{"formula": "W (110), bare", "case": "tetrakis(dimethylamido)hafnium adsorbed on a full inhibitor layer of benzaldehyde (bound by benzaldehyde → C7H5O* + ½ H2; 2.0 per nm²), 1.48 nm² of surface per supercell", "xc": "transition-state theory on r²SCAN+rVV10", "remark": "not checked against measurements; with estimated vibrations", "log10 of the molecular desorption rate constant in s⁻¹ at 150 °C": 11.3}